First-principles data

cubic CsCl(110)/cubic Cs2SnCl6(110) heterojunction; r2SCAN+rVV10 with HSE06 band edges; valence offset (film less substrate): 1.50 eV; conduction offset (film less substrate): 4.17 eV
orthorhombic Ge2ON2(010)/monoclinic ZnSiO3(100) heterojunction; r2SCAN+rVV10 with HSE06 band edges; valence offset (film less substrate): 0.0706 eV; conduction offset (film less substrate): -1.02 eV
cubic SiGe(110)/cubic Ar(100) heterojunction; r2SCAN+rVV10 with HSE06 band edges; valence offset (film less substrate): 5.97 eV; conduction offset (film less substrate): -3.43 eV
monoclinic ScAl3N4(010) [wurtzite (11-20)]/hexagonal MoSe2(0001) heterojunction; r2SCAN+rVV10 with HSE06 band edges; valence offset (film less substrate): -0.846 eV; conduction offset (film less substrate): 2.79 eV
F-43m SiC(100) on Ia-3 AgSbF6(100); r2SCAN+rVV10 with HSE06 band edges; valence offset (film less substrate): 2.55 eV; conduction offset (film less substrate): 1.44 eV
Pmc21 AlInN2(100) [wurtzite (11-20)] on Fm-3m NaCl(100); r2SCAN+rVV10 with HSE06 band edges; valence offset (film less substrate): 3.11 eV; conduction offset (film less substrate): -1.06 eV
tetragonal Zr3GeO8(001)/cubic BAs(110) heterojunction; r2SCAN+rVV10 with HSE06 band edges; valence offset (film less substrate): -3.98 eV; conduction offset (film less substrate): -0.0238 eV
C2/m Al2O3(100) on C2/m Ga2O3(100); r2SCAN+rVV10 with HSE06 band edges; valence offset (film less substrate): 0.484 eV; conduction offset (film less substrate): 2.95 eV; vs experiment: the interface of Ga2O3 with Al2O3: conduction band offset = 1.65 eV (Al2O3's edge is the higher, film on (-201) Ga2O3, XPS); the interface of Ga2O3 with Al2O3 (γ): valence band offset = 0.74 eV (Ga2O3's edge is the higher, film, γ-Al2O3 on β-Ga2O3, XPS)